Computed values

clean Ru(0001), C atom (bonded to O and Co, and to 3 Ru of the surface) of intact adsorbed Co(CO)3(NO), surface coverage 0.99 nm⁻²
functional: r2SCAN ΔSCF on r2SCAN+rVV10 geometries
remark: its lab check passed, but had no case like this; partly dissociated, with a bond stretched by over 18%
C 1s binding energy (referenced to the Fermi level, calibrated to one measured line): 285.45 eV

cluster of 3 magnesium atoms on hydroxylated monoclinic HfO2(-111) with terminal and bridging OH densities of 2.3 and 2.3 per nm², lowest total energy among the structures sampled, no cluster-surface reaction
functional: r2SCAN+rVV10
remark: this method missed its lab check
E_b/n relative to isolated adatoms (positive = attractive): 0.31 eV
energy per metal atom referenced to the bulk phase of the metal: 0.65 eV
per-atom atomisation energy of the adsorbed cluster into gas-phase atoms, leaving the clean slab: 1.17 eV